At the HSE06 on r2SCAN geometries level, a Ga atom (bonded to 4 O; to 5 O without the defect; 2.43 Å from the defect) at an O vacancy (charge 0; the missing O was bonded to 3 In and 1 Ga; nearest metals In at 1.8 Å, In at 2.0 Å, In at 2.2 Å, Ga at 2.4 Å and Ga at 3.3 Å) in non-crystalline InGaZnO$_{4}$ (remark: such values missed their lab check; a learned potential made the glass) shows a quadrupole coupling C_Q of ⁷¹Ga of 26.7 MHz. At the DFT (r2SCAN) level, a Ga atom (bonded to 5 O; 2.51 Å from the defect) at interstitial H (charge -1; as a hydroxyl; nearest metals Ga at 2.5 Å, Ga at 2.6 Å, Zn at 2.6 Å, In at 2.8 Å and Ga at 2.8 Å) in a-In–Ga–Zn–O with cation ratio In:Ga:Zn = 1:2:1 (remark: such values missed their lab check; a learned potential made the glass; it may ionize in a larger cell; metals trap two of the electrons, and in HSE06 such forms are almost never as stable as charge +1) shows a quadrupole coupling C_Q of ⁷¹Ga of 19.0 MHz and a field-gradient asymmetry η of 0.11. According to r2SCAN with semicore states, a Ga atom (bonded to 4 O at 1.79 to 1.88 Å) in non-crystalline Ga$_{2}$O$_{3}$ (pristine structure from quench run 2) (remark: such values missed their lab check; a learned potential made the glass) has a quadrupole coupling C_Q of ⁷¹Ga of 40.5 MHz. According to r2SCAN with semicore states, a Ga atom (bonded to 4 O at 1.80 to 1.86 Å) in amorphous In-Ga-Zn oxide (In:Ga:Zn = 3:1:1) (defect-free, quenched sample 2) (remark: such values missed their lab check; a learned potential made the glass) has a quadrupole coupling C_Q of ⁷¹Ga of 27.5 MHz. At the HSE06 on r2SCAN geometries level, a Ga atom (bonded to 5 O at 1.88 to 2.15 Å) in amorphous In-Ga-Zn oxide (In:Ga:Zn = 1:1:2) (defect-free, quenched sample 3) (remark: such values missed their lab check; a learned potential made the glass) shows a quadrupole coupling C_Q of ⁷¹Ga of -27.7 MHz. According to HSE06 on r2SCAN geometries, a Ga atom (bonded to 4 O; 3.52 Å from the defect) at an O vacancy holding one H (charge +1; as H on metal; the missing O was bonded to 3 Ga; nearest metals Ga at 1.8 Å, Ga at 2.0 Å, Ga at 2.3 Å, Zn at 3.2 Å and Ga at 3.3 Å) in amorphous Ga-Zn oxide (Ga:Zn = 2:1) (remark: such values missed their lab check; a learned potential made the glass) has a quadrupole coupling C_Q of ⁷¹Ga of 20.5 MHz. At the LAK on r2SCAN geometries level, a Ga atom (bonded to 4 O; 2.50 Å from the defect) at interstitial H (charge -1; as a hydroxyl; nearest metals Ga at 2.5 Å, Zn at 2.6 Å, Zn at 2.6 Å, In at 2.6 Å and Zn at 2.7 Å) in a-In–Ga–Zn–O with cation ratio In:Ga:Zn = 1:1:4 (remark: such values missed their lab check; a learned potential made the glass; it may ionize in a larger cell; metals trap two of the electrons, and in HSE06 such forms are almost never as stable as charge +1) shows a quadrupole coupling C_Q of ⁷¹Ga of -6.0 MHz. At the DFT (r2SCAN) level, a Ga atom (bonded to 4 O; 2.48 Å from the defect) at interstitial H (charge -1; as a hydroxyl; nearest metals Zn at 2.4 Å, Zn at 2.4 Å, Ga at 2.5 Å, Zn at 2.6 Å and Ga at 2.8 Å) in amorphous In-Ga-Zn oxide (In:Ga:Zn = 4:2:3) (remark: such values missed their lab check; a learned potential made the glass; it may ionize in a larger cell; metals trap two of the electrons, and in HSE06 such forms are almost never as stable as charge +1) shows a quadrupole coupling C_Q of ⁷¹Ga of -14.7 MHz and a field-gradient asymmetry η of 0.38. According to LAK on r2SCAN geometries, a Ga atom (bonded to 4 O; 3.74 Å from the defect) at an O vacancy holding one H (charge +1; as H on metal; the missing O was bonded to 2 Ga and 1 Zn; nearest metals Ga at 2.0 Å, Ga at 2.0 Å, Zn at 2.9 Å, Ga at 3.2 Å and Ga at 3.3 Å) in a-In–Ga–Zn–O with cation ratio In:Ga:Zn = 1:3:2 (remark: such values missed their lab check; a learned potential made the glass) has a quadrupole coupling C_Q of ⁷¹Ga of -8.0 MHz. According to LAK on r2SCAN geometries, a Ga atom (bonded to 5 O; 2.52 Å from the defect) at interstitial H (charge -1; as a hydroxyl; nearest metals Ga at 2.3 Å, In at 2.4 Å, In at 2.4 Å, Zn at 2.5 Å and Ga at 2.5 Å) in a-In–Ga–Zn–O with cation ratio In:Ga:Zn = 2:2:1 (remark: such values missed their lab check; a learned potential made the glass; it may ionize in a larger cell; metals trap two of the electrons, and in HSE06 such forms are almost never as stable as charge +1) has a quadrupole coupling C_Q of ⁷¹Ga of 7.6 MHz. At the DFT (r2SCAN) level, a Ga atom (neighbours O at 1.80, 1.83, 1.86 and 2.10 Å; nearest metal In at 2.92 Å; 3.09 Å from the defect) at an O vacancy (charge +2; the missing O was bonded to 2 In and 1 Ga; nearest metals In at 2.5 Å, In at 2.6 Å, Ga at 2.9 Å, Ga at 3.1 Å and In at 3.5 Å) in amorphous indium gallium oxide with an atomic In:Ga ratio of 3:1 (remark: such values missed their lab check; a learned potential made the glass) shows a quadrupole coupling C_Q of ⁷¹Ga of 30.3 MHz and a field-gradient asymmetry η of 0.52. At the LAK on r2SCAN geometries level, a Ga atom (bonded to 4 O at 1.80 to 1.92 Å) in a-In–Ga–Zn–O with cation ratio In:Ga:Zn = 5:1:6 (pristine structure from quench run 4) (remark: such values missed their lab check; a learned potential made the glass) shows a quadrupole coupling C_Q of ⁷¹Ga of 22.3 MHz.